- CuAu2Te4 (C2/m): DFT-HSE06 density of states within about 0.4 eV of the Fermi level 0.427 states/eV per atom